Computed values

Compound	Space group	Case	Functional	Remark	Surface energy γ [J m-2]
RbLi₂SbBr₆ (112̄0) surface	R3̄	film 10.3 angstroms in thickness	HSE06	doubtful: it includes the strain energy of another functional's geometry	0.1
MgCu₂In (110) surface	Fm3̄m	film 6.6 angstroms in thickness	LDA	doubtful: it includes the strain energy of another functional's geometry	1.2
SrMgSn (100) surface	Pnma	film 8.1 angstroms in thickness	r²SCAN	-	1.0
stannite-type Cu₂HgGeTe₄ (100) surface	-	film 9.2 angstroms in thickness	LDA	doubtful: it includes the strain energy of another functional's geometry	0.7